Computed values

Q: What does r2SCAN+rVV10 give for Sc3Se3S (P-1)?
A: The formation enthalpy is -2.04 eV per atom.